With rev-vdW-DF2, we obtain for Ti(NH3)Br2* → TiBr2* + NH3* on N/Ti-terminated TiN(100) a Ti-N distance in the transition state (breaking bond) of 2.60 Å, a magnitude of the transition state's imaginary frequency (rigid slab) of 79 cm-1, a net Bader charge on the adsorbate in the transition state of -0.03 e and a zero-point correction to the forward barrier of -0.03 eV.
Calculations on the reaction Ti(N(CH3)2)2(Cp)* → Ti(N(CH3)2)(Cp)* + N(CH3)2* on Si-terminated TiSi(210) (axes b < c < a) with rev-vdW-DF2 yield a Ti-N distance in the transition state (breaking bond) of 3.58 Å, a magnitude of the transition state's imaginary frequency (rigid slab) of 40 cm-1, a net Bader charge on the adsorbate in the transition state of -0.13 e and a zero-point correction to the forward barrier of -0.07 eV.
With rev-vdW-DF2, we obtain for the reaction Ti(N(CH3)2)(Cp)* → Ti(Cp)* + N(CH3)2* on Si/Ti-terminated C54-TiSi2(131) (axes a < b < c) a Ti-N distance in the transition state (breaking bond) of 3.26 Å, a magnitude of the transition state's imaginary frequency (rigid slab) of 54 cm-1, a net Bader charge on the adsorbate in the transition state of 0.27 e and a zero-point correction to the forward barrier of -0.03 eV.
With rev-vdW-DF2, we obtain for the reaction Ti(N(CH3)2)2Cl* → Ti(N(CH3)2)Cl* + N(CH3)2* on Al-terminated γ-TiAl(110) a Ti-N distance in the transition state (breaking bond) of 2.87 Å, a magnitude of the transition state's imaginary frequency (rigid slab) of 109 cm-1, a net Bader charge on the adsorbate in the transition state of -1.35 e and a zero-point correction to the forward barrier of -0.06 eV.